Simulation summary

Formula, System, Method, Remark, Result
α-cristobalite SiO2(101) surface with 4.9 single silanol groups per nm², "band of the C-C stretch of CH bonded to two C and Hf (mixed with the bend of CH bonded to two C and Hf; the higher in wavenumber of 2 such; 4 modes per cell) at the reacting site after the step O-H* + HfCp2Cl2 → O-Hf(C5H5)2Cl* + HCl, 1.6 nm² cell", r2SCAN+rVV10, the product may have lower forms, average bond length for the stretching mode 1.415 Å; Cartesian interatomic force constant along the bond 29.2 eV/Å²
β-Si3N4(0001) with 6.0 NH2/nm² and 6.0 NH/nm², "band of the Si-N stretch of NH2 bonded to Si (mixed with the motion of the slab's own bonds; 4 modes per cell) at the reacting site before the step N-H* + Hf(MeCp)2Me(OMe) → N-Hf(MeCp)2(OMe)* + CH4, 1.5 nm² cell", rev-vdW-DF2, -, average bond length for the stretching mode 1.741 Å
"HfO2(-111) (monoclinic, hydroxylated, terminal OH 2.3/nm², bridging OH 2.3/nm²)", "band of the antisymmetric Si-Cl stretch of Cl bonded to Hf and Si (mixed with the antisymmetric Hf-O stretch of O bonded to three Hf and Si; antisymmetric Hf-O stretch of OH bonded to two Hf; one mode per cell) at the reacting site after the step O-H* + SiCl4 → O-SiCl3* + HCl, 1.3 nm² cell", rev-vdW-DF2, the product may have lower forms, average bond length for the stretching mode 2.187 Å
a-InGaZnO4 surface at a coverage of 6.9 OH/nm², "band of the Mo-Cl stretch of Cl bonded to Mo (mixed with the In-O stretch of OH bonded to Ga and In; one mode per cell) at the reacting site before the step O-H* + O-MoO2Cl* → (O)2MoO2* + HCl (earlier: MoO2Cl2 binds at O-H and loses Cl as HCl), 1.2 nm² cell", rev-vdW-DF2, "one small patch, and a learned potential made the glass", average bond length for the stretching mode 2.332 Å